First-principles data

r²SCAN gives monoclinic intermetallic Sc8CoNi2(010) (#12) (Sc8CoNi2-terminated, with Sc8CoNi2 beneath) a surface energy per unit area of 1.36 J/m2.
r2SCAN+rVV10 predicts that the (0001) surface of CsNdTe2 (R-3m) (ending in half a plane of Cs over Te) has a surface energy per unit area of 0.44 J/m2.